Q: What does LAK on r2SCAN geometries give for an O atom (bonded to 2 In and 1 Ga at 1.84 to 2.19 Å) in a-In–Ga–Zn–O with cation ratio In:Ga:Zn = 1:3:2 (no defects, quench #1) (remark: such values missed their lab check; a learned potential made the glass)?
A: The quadrupole coupling C_Q of ¹⁷O is 3.49 MHz.

Q: What does ωB97X-D3(BJ) give for the gas-phase reaction Al(CH3CH(CH3)O)(CH3)2 + SiH(OSiH3)3 → Al(Si(OSiH3)3)(CH3)2 + CH3CH(CH3)OH (second reactant: a molecular model of a hydride; surface modeled: silica) (remark: the new group bends back onto the metal, which a surface may not allow)?
A: The reaction entropy at 298 K and 1 bar is -5.9 J/(mol K) and the zero-point contribution to the reaction enthalpy is 4.1 kJ/mol.

Q: What does transition-state theory on RPBE with PBEsol's prefactor give for a lone Co adatom on stepped Rh(111) at the B step (triangular microfacet) (remark: the same calculation in r2SCAN+rVV10 missed its lab check on barriers)?
A: The rate per path of hopping on the terrace (25 °C) is 1.8e+09 s⁻¹, the rate per path of hopping on the terrace (100 °C) is 8e+09 s⁻¹, the rate per path of hopping on the terrace (250 °C) is 4.4e+10 s⁻¹ and the rate per path of hopping on the terrace (400 °C) is 1.1e+11 s⁻¹.

Task: estimate the PBEsol (partly with r2SCAN force constants) + T-matrix and Boltzmann transport result for a Na interstitial defect (Na_i) in beta-CSi (charge state +1, free-carrier scattering neglected) (remark: the same calculation in r2SCAN missed its lab check on dopants that give free carriers; the defect's scattering is probably a little low; may not be converged in the phonon mesh).
Answer: threshold defect concentration (lowering the lattice thermal conductivity at 300 K by 10%) 7e+18 cm⁻³ and threshold defect concentration (lowering the lattice thermal conductivity at 300 K by 50%) 1.2e+20 cm⁻³